Cu<sub>31</sub>LaO<sub>48</sub> [No. 146]; r²SCAN+U; K<sub>0</sub>: 193 GPa
NaNbN2 [P21/c]; HSE06 hybrid DFT; calculated direct gap E<sub>g</sub>^dir: 2.91 eV; calculated SOC-corrected band gap: 2.52 eV
Ni<sub>8</sub>Tb<sub>3</sub>KAs<sub>8</sub> [No. 123]; r2SCAN meta-GGA; K<sub>0</sub>: 73 GPa
NbSbO<sub>5</sub> [No. 9]; HSE06 hybrid DFT; calculated direct gap E<sub>g</sub>^dir: 4.09 eV